Simulation summary

Crystal	Symmetry	Case	Theory	Remark	Result
triclinic Pb2B2O5	P1	missing Pb atom (v_Pb), site 1a at 0.57 0.95 0.86	r2SCAN with HSE06 band edges	further charges may be stable	unpaired-spin count for q = -1 1; unpaired-spin count for q = -2 0.00
C15 CaPt2(110)	-	top layer Pt, then CaPt and, on the other side, top layer CaPt, then Pt	r²SCAN	-	avg. surface energy γs 1.54 J m-2; isotropic part of the mean tensile surface stress 0.6 N/m
rhombohedral ZnAl10O16	R3m	substitutional Li on the Zn site (Li_Zn), in the growth that favours it most	r2SCAN with HSE06 band edges	further charges may be stable	formation energy with the Fermi level at midgap 0.01 eV
triclinic SrZnSn(PO4)2	P-1	substitutional La on the Sr site (La_Sr)	DD-RSH-CAM	-	charge-state transition level (0/+) referenced to the VBM 4.53 eV; charge-state transition level (0/+) under the CBM 1.38 eV; charge-state transition level (-/0) referenced to the VBM 4.54 eV; charge-state transition level (-/0) under the CBM 1.38 eV
rhombohedral Zn2TeSe	R3m	Se-on-Te antisite (Se_Te), in the growth that favours it most	r2SCAN+rVV10 with HSE06 band edges	-	formation energy in the 0 charge state with the Fermi level at the valence band maximum 0.02 eV
monoclinic ZrO2	P21/c	F–Ga complex (F_i–Ga_Zr)	r²SCAN	Ga_Zr–F_i(+1) can rearrange into a lower defect; a lower state of Ga_Zr–F_i(+1) may be missing	charge-state transition level (0/+) referenced to the VBM -0.04 eV
Ca2BiVO6	Cmc21	O vacancy, site 8b at 0.15 0.5 0.75	HSE06	further charges may be stable	charge-state transition level (0/2+) referenced to the VBM 2.32 eV; charge-state transition level (0/2+) under the CBM 1.88 eV
orthorhombic BaP10	Cmc21	self-trapped hole (STH)	r²SCAN	no self-trapped carrier was found	polaron stabilization energy 0.00 eV